DFT results

Q: What does BLYP give for In3Na2Br2Cl3 (space group Cm, monoclinic) (remark: doubtful)?
A: The mean electron mass is 0.53 electron masses.

Task: estimate the WC result for KF3 (space group R-3m, rhombohedral) (remark: doubtful).
Answer: mean electron mass 2.96 electron masses

Q: What does DFT-HSE06 give for InAlPSb (space group Pmc21)?
A: The mean electron mass is 0.14 electron masses.

Q: What does DFT-r2SCAN give for In3AlCa2O8 (space group Pm, monoclinic)?
A: The mean electron mass is 0.34 electron masses.

Task: estimate the DFT-PBEsol result for AsTeS (space group C2/m, monoclinic) (remark: doubtful: the gap is so narrow that the bands may be inverted).
Answer: mean electron mass 0.25 electron masses

Task: estimate the DFT-r2SCAN result for PdSrF6 (space group R-3m, rhombohedral) (remark: doubtful).
Answer: mean electron mass 1.55 electron masses

Q: What does DFT-r2SCAN give for LaCsO2 (space group R3m, rhombohedral)?
A: The mean electron mass is 0.56 electron masses.

Q: What does DFT-PBEsol give for SrAgTeCl (space group P4/nmm)?
A: The mean electron mass is 0.21 electron masses.

Q: What does TASK give for ScAlGe2O7 (space group C2, monoclinic) (remark: doubtful)?
A: The mean electron mass is 0.93 electron masses.

Q: What does DFT-r2SCAN give for PtCs2P2 (space group Cmcm, orthorhombic)?
A: The mean electron mass is 0.67 electron masses.

Task: estimate the vdW-DF result for RbScSe2 (space group R-3m).
Answer: mean electron mass 0.81 electron masses

Q: What does DFT-HSE06 give for LGSe (space group I-42d, tetragonal)?
A: The mean electron mass is 0.26 electron masses.

Q: What does LDA+U give for gallium vanadate (space group F-43m, cubic) (remark: doubtful)?
A: The mean electron mass is 5.27 electron masses.

Q: What does DFT-r2SCAN give for TiSi4C5 (space group I-4, tetragonal)?
A: The mean electron mass is 0.92 electron masses.

Task: estimate the DFT-PBEsol result for TaLi3Se3S (space group Cm, monoclinic).
Answer: mean electron mass 1.24 electron masses

Q: What does r2SCAN+D3(BJ) give for TiCdLi2O4 (space group I-4, tetragonal)?
A: The mean electron mass is 0.65 electron masses.

Q: What does DFT-r2SCAN give for CaSr2Se3 (space group P-3m1, trigonal)?
A: The mean electron mass is 0.39 electron masses.

Q: What does TASK give for Ba3SSe2 (space group Immm, orthorhombic) (remark: doubtful)?
A: The mean electron mass is 0.44 electron masses.

Q: What does DFT-PBEsol give for BiCdBaH (space group P3m1, trigonal)?
A: The mean electron mass is 0.07 electron masses.

Q: What does DFT-r2SCAN give for HgCd3S2Se2 (space group P3m1, trigonal)?
A: The mean electron mass is 0.07 electron masses.

Q: What does DFT-PBEsol give for Ti2BiLiO6 (space group P4mm, tetragonal) (remark: doubtful)?
A: The mean electron mass is 0.94 electron masses.

Task: estimate the r2SCAN+D3(BJ) result for SnHf3Zn4O12 (space group P-1, triclinic).
Answer: mean electron mass 0.32 electron masses

Task: estimate the AM05 result for B2PN (space group P-4m2, tetragonal).
Answer: mean electron mass 0.27 electron masses

Task: estimate the TASK result for Be2Mg3Se5 (space group R3m).
Answer: mean electron mass 0.38 electron masses

Task: estimate the BEEF-vdW result for Rb2SBr4I2 (space group C2/m, monoclinic) (remark: doubtful).
Answer: mean electron mass 0.37 electron masses

Task: estimate the DFT-r2SCAN result for LiRb5SOTe (space group P4mm, tetragonal).
Answer: mean electron mass 0.40 electron masses

Q: What does r2SCAN+rVV10 give for HfZr2Ru3Fe3Si3 (space group Imm2) (remark: doubtful)?
A: The mean electron mass is 0.74 electron masses.

Task: estimate the DFT-PBEsol result for Pd2Ti2GeSi (space group R3m, rhombohedral).
Answer: mean electron mass 1.12 electron masses

Task: estimate the HLE17 result for Cu2InGaO4 (space group P2/m).
Answer: mean electron mass 0.42 electron masses

Task: estimate the DFT-r2SCAN result for BeLi2SiSe4 (space group I-4, tetragonal).
Answer: mean electron mass 0.41 electron masses

Task: estimate the r2SCAN+rVV10 result for GaBi3Se3Te3 (space group Pm).
Answer: mean electron mass 0.35 electron masses

Task: estimate the r2SCAN+D3(BJ) result for CaK2GeO4 (space group I-4, tetragonal).
Answer: mean electron mass 0.44 electron masses